Simulation summary

formula; system; functional; d(Si–Ge) for the bond to the leaving group [Å]
SiH2(GeH3)-GeH3(aq); starting structure, before any attack on the bond at the dash; B3LYP-D4/C-PCM; 2.390
intermediate IM2 in the Si-Ge bond-breaking reaction of OH⁻(aq) with the SiGe model cluster Si(OH)3-GeH3; "3 further explicit waters, etchant at 1 mol/L, associative path; at this point: with the bond broken and a new group on the center"; B3LYP-D4/C-PCM; 4.217